According to band alignment (HSE06, as a correction to r²SCAN), a (010) slab of beta-NaFeO2-type magnesium tin nitride (against: water) has a CBM energy above the H⁺/H₂ level at pH 7 (HSE06) of 0.31 eV, a depth of the valence band edge below the water oxidation level at pH 7 with the HSE06 hybrid functional of 0.78 eV and a limiting margin by which the HSE06 band edges straddle the water redox potentials at pH 7 of 0.31 eV.
According to band alignment (HSE06, as a correction to r²SCAN), a (0001) slab of ilmenite-type calcium metaplumbate (against: water) has a CBM energy above the H⁺/H₂ level at pH 7 (HSE06) of 1.64 eV, a depth of the valence band edge below the water oxidation level at pH 7 with the HSE06 hybrid functional of 0.07 eV and a limiting margin by which the HSE06 band edges straddle the water redox potentials at pH 7 of 0.07 eV.
According to band alignment (HSE06, as a correction to r²SCAN), a (10-14) slab of CaHfN2 in #166 (against: water) has a CBM energy above the H⁺/H₂ level at pH 7 (HSE06) of 1.67 eV, a depth of the valence band edge below the water oxidation level at pH 7 with the HSE06 hybrid functional of -1.44 eV and a limiting margin by which the HSE06 band edges straddle the water redox potentials at pH 7 of -1.44 eV.